Computed values

crystal, space group, case, functional, net p spin on the atom (in its PAW sphere) [electrons]
monoclinic zirconium dioxide, "P21/c, no. 14", "O monovacancy neighboring Ga incorporated on the Zr sublattice (VO–GaZr), charge +2, spin 1/2, on the O site with 3 Zr at a mean 2.09 Å, about C1 symmetry, nucleus: O with 1 Ga at 1.92 Å and 2 Zr at 2.07 to 2.20 Å, 2.57 Å from the atom with the most spin", HSE06, 0.061
hexagonal gallium(III) nitride, -, "Li at an interstitial site neighboring Li incorporated on the Ga sublattice (Li_i–Li_Ga), charge +1, spin 1, about Cs symmetry, nucleus: N with 3 Ga at 1.94 to 1.98 Å and 1 Li at 1.96 Å, with the most spin, mean of 2 alike", HSE06, 0.510
sapphire (aluminum oxide), -, "Mg incorporated on the Al sublattice neighboring Ga incorporated on the Al sublattice (MgAl–GaAl), charge +1, spin 1, about C1 symmetry, nucleus: O with 3 Al at 1.88 to 2.06 Å and 1 Mg at 2.34 Å, with the most spin", HSE06, 0.603